- triclinic titanium tetrafluoride (#2): r²SCAN+rVV10 (remark: without LO-TO splitting) highest zone-center phonon frequency 785 cm⁻¹